* TaN(001)/m-HfO$_2$(001)/TaN(001) stack, Cl on O's site (2.2 Å into the monoclinic HfO2(001) from the electrode's outer plane; nearest its centre are Cl at 0.0 Å, Ta at 2.5 Å and Hf at 2.5 Å) in a stack: PBEsol on r2SCAN geometries (remark: atoms' shifts narrowly missed their lab check; one small model of the interface; the stack has a lower, rebuilt form) change in initial-state Ta 4f binding energy caused by the defect at one atom 3.5 Å from its centre 0.19 eV, change in initial-state Hf 4f binding energy caused by the defect at one atom 3.5 Å from its centre 0.19 eV, initial-state ΔBE(O 1s) due to the defect (single atom, lower ΔBE of 2 site types 3.6 Å from defect center) 0.11 eV, defect-induced ΔE$_B$(O 1s) (initial state, one atom 3.6 Å from the defect center, higher of 2 distinct values there) 0.17 eV